First-principles data

1. trigonal Mg8In8OSe16S3 in P-3m1: HSE06+D3 total magnetic moment per atom 0.0 μB/atom
2. tetragonal HfNbGe in I4/mmm: PBEsol elastic shear modulus 64 GPa, modulus of elasticity 170 GPa
3. tetragonal SrRhAl4Si2 in P4/mmm, (101) facet: r2SCAN WF 3.1 eV
4. gamma-Bi2Sn2O7, (210) facet: r2SCAN (remark: may be polar) γ_surf 1.2 J/m^2
5. hexagonal Ni2HfSb in P6_3/mmc, (11-20) facet, non-spin-polarized: r2SCAN+rVV10 γ_surf 2.0 J/m^2
6. TlCrF4 in C2/c: r2SCAN+U calculated E_g 3.1 eV
7. Zn4Se3S in P-43m, interstitial P: the study of a defect in DD-RSH-CAM (with r2SCAN's lattice and size correction) donor level below the CBM (DD-RSH-CAM) 2.00 eV, defect acceptor level above the VBM (DD-RSH-CAM) 2.18 eV, deepest defect level from the nearest band edge (DD-RSH-CAM) 1.21 eV
8. orthorhombic CaPtSb in Pnma: r2SCAN+rVV10 elastic shear modulus 42 GPa, modulus of elasticity 111 GPa
9. B1 TiC, (100) facet: r2SCAN (remark: on (100), with the saddle 0.03 eV below the gas) r2SCAN H2O(g) dissociative chemisorption barrier 0.00 eV
10. K8Li8Pb7TaF48 in C2: PBE0 (remark: the magnetic order is undecided) maximum local magnetic moment 0.19 Bohr magnetons, saturation magnetic polarisation J_s 0.01 T
11. tetragonal Ba2Nb5O9 in P4/mmm, (001) facet: r2SCAN r2SCAN-calculated energy of nondissociative adsorption of NH3 -0.56 eV
12. Ru2MnSn in Fm-3m: r2SCAN lowest antisite pair formation energy 1.11 eV
13. monoclinic Cu8Hg3RhSi4Te8Se8 in C2: r2SCAN+rVV10 bulk modulus B_0 65 GPa
14. cubic Ti6PdGe in Pm-3, (211) facet: RPBE adsorption energy of atomic nitrogen at the GGA-RPBE level -2.67 eV
15. orthorhombic Li2MnSiO4 in Pmn2_1: r2SCAN+U density 3.19 g/cm³, E_hull (compound itself excluded from the hull) -29 meV/atom
16. Ta3Te2 in I4/mmm: r2SCAN+D4 elastic shear modulus 29 GPa, modulus of elasticity 76 GPa